| Crystal | Case | Method | Result |
|---|---|---|---|
| intermediate in the aqueous cleavage of the B-O bond of [B(OH)F2-OSiH3]⁻ (a cluster model of borosilicate glass) by HF | 3 further explicit waters, etchant at 1 mol/L, dissociative path; at this point: with the bond broken and nothing in its place | B3LYP-D4/C-PCM | B-O bond distance (bond to the leaving group) 2.561 Å |
| the product complex of the gas-phase ligand exchange Rh(C2H4)2(acac) + BH3 → RhH(C2H4)2 + BH2OC(CH3)(CHC(CH3)(O)) | singlet; acac: acetylacetonate | ωB97X-D3(BJ) | d(B–O) for the bond formed by the reaction 1.53 Å; boron-oxygen bond order from Mayer analysis for the bond that the reaction forms 1.59 |